crystal; system; theory; aluminum-27 nuclear quadrupole coupling eQV_zz/h [MHz]; atomic spin population (Voronoi partitioning) [electrons]
2H-AlN; W_{Al} defect, charge +2, spin 1/2, about Cs symmetry, nucleus: Al with 4 N at 1.85 to 1.94 Å, 3.21 Å from the atom with the most spin, mean of 2 alike; PBEsol on HSE06 geometries; 7.27; 0.011